Simulation summary

* Ba2Mg2MnF10 (space group C2/m): r2SCAN+U (remark: has imaginary modes; without LO-TO splitting) highest-frequency Γ mode without LO–TO splitting 524 cm⁻¹
* triclinic AlCdCl₄ (space group P1̄): r2SCAN+rVV10 (remark: without LO-TO splitting) highest-frequency Γ mode without LO–TO splitting 533 cm⁻¹